Simulation summary

formula, case, method, remark, initial-state part of the F 1s shift (relative to F bonded to W in gaseous WF6) [eV]
clean monoclinic ZrO₂(-111) slab, "F atom (bonded to W; F-W 1.85 Å) of intact adsorbed WF6, coverage 0.75 × 10¹⁴ cm⁻²", r²SCAN ΔSCF on r²SCAN+rVV10 geometries, "not checked against measurements; at best metastable, as a reacted form is lower", -1.44